CdHgZn₂Se₄ (cadmium mercury zinc selenide) (P-42m, #111), with the lattice vectors of CdHgZn₂S₄ by evGW0@r²SCAN -> theoretical min. direct gap 1.720 eV
Ca₂IrCuN₂ (calcium iridium copper nitride) (Pmmm, #47) by MACE-MPA-0 (machine-learned potential) -> bulk modulus 78 GPa
intermetallic PtRhAl₂ (I4/mmm, #139) by GGA-PBEsol -> elastic modulus C13 178.3 GPa, elastic modulus C33 261.2 GPa, elastic modulus C44 103.0 GPa, unscreened plasma energy averaged over polarisation directions 6.774 eV, ωp (basal plane) 5.292 eV, ωp ∥ c 9.036 eV
K₄HClBr₂ (P2/m, #10) by r²SCAN -> shortest Cl nearest-neighbour distance 3.127 Å, longest Cl bond length in the first coordination shell 3.127 Å